First-principles data

Task: estimate the r²SCAN+SOC result for Cl substituting for Br (Cl_Br) in RbKPdBr₄ (space group Pmmm, no. 47) (1 out of 16).
Answer: substitution energy -0.27 eV

Task: estimate the r2SCAN result for C substituting for N (next to 3 Ta and 3 V) in TaNbV2N4 (space group P-6m2) (1 in 16).
Answer: substitution energy 1.42 eV